Calculated properties

At the PBE level, Pb4O2SeTe in P2/m shows a bulk elastic modulus of 58 GPa.
At the HSE06 level, a 2D form of Sb2Te3 in R-3m (3 layers thick) shows a calculated min. direct gap of 0.435 eV.